First-principles data

Pca2₁ HfO2 with 6.25% Ti on the cation sites, (001) thin film, in-plane biaxial strain +2%, one Hf30Ti2O64 quasirandom supercell, homogeneous ferroelectric switching with the path passing through the tetragonal polymorph / r2SCAN+rVV10 (remark: not checked against measurements; the tetragonal structure is no minimum here, so the path may pass by others) / energy difference between the reversed and initial states at fixed dopant positions: 2.5 meV per formula unit / spontaneous polarization Ps (half the switched charge along c): 43.7 μC cm⁻²
Al/Ni-terminated NiAl(110) with one Al atom 2.1 Å below the surface replaced by Nb / rev-vdW-DF2 (remark: this method missed its lab check on pure metals) / substitution energy of Nb for Al relative to bulk Nb and bulk Al: 1.17 eV / seg. energy (ref. like site at depth 4.2 Å, negative favors this site): -0.33 eV